First-principles data

| Crystal | System | Method | Remark | Mean ICOHP of the intact back bonds to Au before the modification (surface Au bonded to 1 F of the added atoms) [eV] | Mean ICOHP of the intact back bonds to Au after the modification (surface Au bonded to 1 F of the added atoms) [eV] |
|---|---|---|---|---|---|
| Au(111) surface carrying 6.9 adsorbed fluorine atoms per nm², with no termination before adsorption | 0.87 nm² surface cell | r2SCAN+rVV10 | a rebuilt layer, which a real surface needn't reach; from a provisional projection | -0.67 | -0.69 |